Simulation summary

calcium yttrium copper telluride (CaYCuTe3) (space group P21/m), (010) surface, film thickness 6.3 Å by GGA-PBEsol -> ionization energy 4.11 eV
sodium tetrahydroaluminate (NaAlH4) (space group I41/a), (101) surface, film thickness 9.0 Å by r²SCAN -> ionization energy 5.93 eV
B2PSb(11-20) surface (space group R3m), film thickness 6.9 Å by vdW-DF-cx -> ionization energy 5.07 eV
ordered Hg0.5Zn0.5Te(110) surface (space group I-42d), film thickness 11.1 Å by MS-B86bl -> ionization energy 4.95 eV